{"compound": "bond scission of adsorbed AlH3Cl that gives AlH2Cl* and H* on ruthenium (0001)", "method": "r2SCAN+rVV10//rev-vdW-DF2", "remark": "this method puts whole depositions too far uphill", "reaction energy for separately adsorbed reactants and products [eV]": 0.01}
{"compound": "the reaction Mo(CH3)Cp2Cl* → MoCp2Cl* + CH3* on Mo(110)", "method": "r2SCAN+rVV10//rev-vdW-DF2", "remark": "this method puts whole depositions too far uphill", "reaction energy for separately adsorbed reactants and products [eV]": -0.39}